Compound & Space group & System & Theory & Remark & Result \\
\hline
monoclinic PdMoTe₄ & P2₁/c, no. 14 & - & optB88-vdW & doubtful: it includes the strain energy of another functional's geometry & ΔHf -0.15 eV/atom \\
monoclinic Pb₅Si₄C₃ & Pm, no. 6 & - & r2SCAN & doubtful: the result may have an error that comes from the set-up or the analysis & average distance from the Pb site to its first coordination shell 2.567 Å \\
trigonal AlInScN₃ & P3m1, no. 156 & under uniaxial strain of +2.4% in the [0001] direction & r2SCAN & - & volume 13.6 Å^3/atom \\
cubic Li₃La₃Sb₄ & I4̄3d, no. 220 & - & evGW@r²SCAN & - & theoretical band gap Eg 0.45 eV \\
orthorhombic CoMnV₆ & Cmmm, no. 65 & - & HISS & - & theoretical band gap Eg 0.00 eV \\
orthorhombic CdFe₅ & Cmmm, no. 65 & - & HISS & doubtful: the run may have ended in a false, metastable or unconverged electronic or spin state & electronic density of states near the Fermi level (within about 0.2 eV) 0.345 states/eV per atom; spin polarization around the Fermi energy -34.00 %; max. atomic spin moment ms 3.276 μ_B \\
monoclinic In₂Ag₂Au₇ & C2/m, no. 12 & under uniaxial strain of +1% in the [001] direction & TM & - & theoretical band gap Eg 0.00 eV \\
tetragonal InCuSb & I4mm, no. 107 & - & r2SCAN & - & theoretical band gap Eg 0.00 eV \\
orthorhombic ZnHg₄Se₄Te & Imm2, no. 44 & (001)-plane biaxial strain: -2% & Stillinger-Weber (force field) & - & energy difference ΔE with respect to the unstrained lattice 4.436 meV per atom; average in-plane stress (σxx + σyy)/2 (tensile > 0) -1.282 GPa \\
orthorhombic Sn₄Mn₄YGd₂ & Immm, no. 71 & - & PBEsol+DMFT & not the ground state & maximum dynamically screened moment of a d shell in the paramagnetic state 3.343 μ_B; max. instantaneous d moment 3.525 μ_B \\
tetragonal CuThPO & P4/nmm, no. 129 & (110)-plane biaxial strain: +1% & r2SCAN & - & volume 15.9 Å^3/atom \\
BaAl2ZrO6 & P21/c & at 10 GPa & HSE06 & - & theoretical band gap Eg 5.64 eV \\
monoclinic MnBa₂P₂O₈ & C2/m, no. 12 & ε_biax = +1.6% in the (001) plane, all other strains zero & r2SCAN & - & average electron effective mass 1.24 m_e \\
Pb2ZnS2Se & Cmc21 & -1.5% biaxial strain in the (001) plane, other dimensions held & WC & - & average electron effective mass 0.36 m_e \\
hexagonal AlGaP₂ & P6₃mc, no. 186 & - & rev-vdW-DF2 & - & volume 19.9 Å^3/atom \\
orthorhombic CoTaTi₂ & Ama2, no. 40 & - & PBEsol & - & ΔHf -0.16 eV/atom \\
TaW2SiMo2 & I4/mmm & - & HSE06 & - & electronic density of states near the Fermi level (within about 0.4 eV) 0.528 states/eV per atom \\
tetragonal MoW₄Nb₃ & I4/mmm, no. 139 & pressurized to 2.5 GPa & PBEsol & - & volume 16.0 Å^3/atom \\
Ti2MnIn & P4/mmm & at 8 GPa & HSE06 & - & electronic density of states near the Fermi level (within about 0.2 eV) 0.223 states/eV per atom; Fermi velocity averaged over the Fermi surface 4.076 10⁵ m/s \\
trigonal MnCa₂I₆ & P3̄1m, no. 162 & - & LDA & doubtful & hole conductivity effective mass (directional harmonic mean) 0.906 m_e \\
rhombohedral Ga₃In₂P₃Sb₂ & R3m, no. 160 & - & PET-OMAD-S (machine-learned potential) & - & C44 23.74 GPa; νH 0.298; Vickers hardness predicted by an empirical model 4.020 GPa; longitudinal sound velocity vl (polycrystalline) 4.271 km/s; vt (polycrystal) 2.292 km/s; Debye temperature from elastic constants 259.2 K \\
ReO3-type iron(III) fluoride & Pm3̄m, no. 221 & udud magnetic order & PBEsol & - & magnetic moment per atom 0.00 μ_B/atom \\
monoclinic Al₂Ru₂Pr₂C & C2/m, no. 12 & - & PBEsol+DMFT & 4f levels left out & theoretical band gap Eg 0.00 eV \\
trigonal CrCuRb₂Cl₆ & P3̄m1, no. 164 & UUD spin structure & PBEsol & - & magnetic moment per atom 0.10 μ_B/atom \\